Calculated properties

When MoO2Cl2 adsorbed on the clean TaC(100) surface (intact molecule, surface coverage 0.78 nm^-2) is calculated with rev-vdW-DF2, the shortest adsorbate–surface O–Ta distance is 2.02 Å.